compound & space group & case & theory & remark & result \\
\hline
Y$_4$Te$_3$S$_4$ & C2/m, #12 & - & DFT-r2SCAN & - & mean high-frequency relative permittivity 7.439; mean long-wavelength refractive index 2.728 \\
barium copper silver oxide Ba$_2$CuAgO$_3$ & Cm, #8 & - & AK13 & - & mean high-frequency relative permittivity 3.849; mean long-wavelength refractive index 1.962 \\
alpha-magnesium sesquicarbide & - & shear strain of +6.75% between the [001] and [010] directions & DFT (LDA) & - & mean high-frequency relative permittivity 5.643; mean long-wavelength refractive index 2.375 \\
Zn$_2$PN$_3$ & Cmc2$_1$, #36 & +1% [100] uniaxial strain & r2SCAN+D3(BJ) & - & mean high-frequency relative permittivity 5.026; mean long-wavelength refractive index 2.242 \\
cesium silver bromide Cs$_3$AgBr$_4$ & Pm-3m, #221 & - & DFT-PBEsol & - & mean high-frequency relative permittivity 3.400; mean long-wavelength refractive index 1.844; optical anisotropy Δn (n$_e$ − n$_o$) 0.000 \\
Ba$_3$CaH$_4$N$_4$ & I4mm, #107 & - & DFT-r2SCAN & - & mean high-frequency relative permittivity 4.505; mean long-wavelength refractive index 2.123 \\
SrSiAsP & I212121 & - & DFT (LDA) & doubtful & mean high-frequency relative permittivity 10.54; mean long-wavelength refractive index 3.247 \\
potassium sodium lithium telluride K$_2$NaLiTe$_2$ & P-4m2, #115 & - & DFT-PBEsol & - & mean high-frequency relative permittivity 4.446; mean long-wavelength refractive index 2.108; optical anisotropy Δn (n$_e$ − n$_o$) -0.044 \\